| Formula | Space group | Theory | E_f [eV atom⁻¹] |
|---|---|---|---|
| monoclinic Si3CO8 | C2 | vdW-DF2 | -2.34 |
| orthorhombic ScGaO3 | Pmn2_1 | DFT-PBEsol | -2.54 |
| Be2Pb2SSe3 | P3m1 | DFT-r2SCAN | -0.61 |
| W4IrRh3 | Fmm2 | DFT-r2SCAN | -0.18 |
| NaBaCoH6 | F-43m | DFT-r2SCAN | -0.45 |
| hexagonal SrAgSn | P-6m2 | DFT-PBEsol | -0.53 |
| rhombohedral BiGaCl6 | R-3 | SevenNet-0 (machine-learned potential) | -1.03 |
| hexagonal LaNiSb | P6_3/mmc | PET-OMat-S (machine-learned potential) | -0.87 |